First-principles data

Calculations on KCeCuTe3 [Cmcm] with r2SCAN+rVV10 yield an occupied Cu 3d band center relative to the valence band maximum of -2.00 eV, a Te 5s orbital occupancy per atom of 1.7, an occupied Te 5s band center relative to the valence band maximum of -10.37 eV, a Te 5p orbital occupancy per atom of 4.6 and an occupied Te 5p band center relative to the valence band maximum of -1.92 eV. With DFT-r2SCAN, we obtain for monoclinic NaLiV2O6 [C2/c, no. 15] an electron effective mass for density of states calculations of 6.4 m_0, a conduction band effective density of states Nc at 300 K of 4.1e+20 cm⁻³, a CB1–CB2 separation of 0.05 eV, a hole effective mass of 12 m_0, a valence band DOS mass of 17 m_0 and a VB effective density of states at 300 K of 1.7e+21 cm⁻³. With r2SCAN+rVV10, we obtain for CsK2InBr6 [R3] an abs(CQ) for In of 7.52 MHz and a maximum indium nuclear quadrupole resonance (NQR) frequency of 1.25 MHz. With r2SCAN+rVV10, we obtain for rhombohedral KAc2US6 [R3, no. 146] an average volume per atom of 30.1 A^3/atom. Calculations on tetragonal SmZn12 [I4/mmm, no. 139] with DFT-r2SCAN yield a lightness (L*) of 85, a CIELAB a* of -2, a CIELAB b* of -4 and a metric chroma C*ab of 5. With r2SCAN+U, we obtain for trigonal BaCaCoF6 [P-31c, no. 163] a ΔE to next VB (same spin) of 0.00 eV and a ΔE to VB top of opposite spin of 0.88 eV. Calculations on orthorhombic RbYZnSe3 [Cmcm, no. 63] with r2SCAN+rVV10 yield an occupied Se 4p band center relative to the valence band maximum of -1.78 eV. Calculations on CsRb(SeH)2 [Pm] with r2SCAN+rVV10 yield a formation energy from the elements of -0.83 eV/atom. Calculations on monoclinic Sc2W4Ge3C3 [C2/c, no. 15] with DFT-r2SCAN yield a partial DOS of Sc 3d states at EF per eV and Sc atom of 0.37, a partial DOS of W 5d states at EF per eV and W atom of 0.76, a partial DOS of Ge 4s states at EF per eV and Ge atom of 0.025, a partial DOS of Ge 4p states at EF per eV and Ge atom of 0.24 and a partial DOS of C 2p states at EF per eV and C atom of 0.095. With DFT-r2SCAN, we obtain for orthorhombic VFeB [Pmma, no. 51] an average Bader charge of V of 1.20 e, an average Bader charge of Fe of -0.17 e and an average Bader charge of B of -1.03 e. Calculations on CaLaPd5Sb2 [P4/mmm] with DFT-r2SCAN yield an Im ε_inter at ħω = 0.5 eV of 48, an Im ε_inter at ħω = 0.75 eV of 38, an Im ε_inter at ħω = 1 eV of 39, an Im ε_inter at ħω = 1.25 eV of 33, an Im ε_inter at ħω = 1.5 eV of 20 and an Im ε_inter at ħω = 2 eV of 13. Calculations on cubic CeNi4PdH7 [F-43m, no. 216] with DFT-r2SCAN yield a magnetic moment of 0.07 μB/atom. With r2SCAN+rVV10, we obtain for BaAlBrCl4 [C2/m] an occupied Cl 3p band center relative to the valence band maximum of -2.79 eV. Calculations on Zr2CrB6 [P6/mmm] with DFT-r2SCAN yield a ρλ along the worst axis of 27.8 ×10⁻¹⁶ Ω m² and a spin polarisation of the current of -5 %. With DFT-r2SCAN, we obtain for rhombohedral SnTa(PO4)3 [R3c, no. 161] a shortest P–O bond length of 1.51 Å, a shortest Ta–O bond length of 1.95 Å and a shortest Sn–O bond length of 2.00 Å. With DFT-r2SCAN, we obtain for Y2Pd4GaSi3 [P-4m2] a bare Drude plasma energy of 4.93 eV, a smallest eigenvalue of the unscreened plasma frequency tensor of 3.73 eV, a lowest bulk plasmon energy of 15.45 eV, a Q_LSP (−ε′/ε″) at 633 nm of 0.36, a solar absorptance of an opaque sample of 37 % and a fraction of daylight transmitted by a 10-nm-thick film of 37 %.